First-principles data

Within BEEF-vdW, a neutral H interstitial in ScVCr2O6 [R3] (40-atom host supercell) is found to have a M_tot per cell of 15 μ_B and a maximum local spin moment of 2.713 μ_B.

A neutral Cu interstitial in Gd3AlO6 [Cmc21] (40-atom cell) was studied in MS-PBEl, where its M_tot per cell equals 85 μ_B and its maximum local spin moment equals 6.914 μ_B.

Within r2SCAN, P at the O position in trigonal LN (substitution level 1/24) is found to have a M_tot per cell of 1 μ_B and a maximum local spin moment of 0.444 μ_B.

Te at the Fe position in rhombohedral BFO [R3c] (substitution level 1/8) was studied in r2SCAN, where its M_tot per cell equals 4 μ_B and its maximum local spin moment equals 3.858 μ_B.

A neutral vacancy on the Cl sublattice in Sb3O4Cl [P2/c] (32-atom host supercell) was studied in TASK, where its M_tot per cell equals 1.004 μ_B.

Within optPBE-vdW, Mg at the Sc position (site 2 of 2) in Sc2PbZrO6 [R3] (substitution level 1/8) (remark: doubtful) is found to have a M_tot per cell of 0.454 μ_B and a maximum local spin moment of 0.026 μ_B.

Bi at the Hg position in Mg2CdHgTe4 [P3m1] (substitution level 1/4) was studied in LDA (remark: doubtful: the moment doesn't fit the electron count, so bands are partly filled on this k-mesh), where its M_tot per cell equals 0.672 μ_B and its maximum local spin moment equals 0.238 μ_B.

Cd at the Ga position in MgGa2SiN4 [I-42m] (substitution level 1/10) was studied in PBEsol, where its M_tot per cell equals 1 μ_B and its maximum local spin moment equals 0.112 μ_B.

Within PBEsol, vanadium at the Ge position in stannite CZGS (substitution level 1/4) is found to have a M_tot per cell of 1 μ_B and a maximum local spin moment of 0.972 μ_B.

A neutral vacancy on the Ca sublattice in Ca2TiO4 [Fddd] (28-atom host supercell) was studied in LDA, where its M_tot per cell equals 2 μ_B and its maximum local spin moment equals 0.262 μ_B.

Fe at the Ge position in AgGeSiP3 [Cm] (25% Fe-doped) was studied in AM05 (remark: doubtful), where its M_tot per cell equals 0.429 μ_B and its maximum local spin moment equals 0.322 μ_B.

Within r2SCAN, a neutral Cu interstitial in In2Al4P5Sb [P3m1] (36-atom host supercell) (remark: doubtful) is found to have a M_tot per cell of 1 μ_B.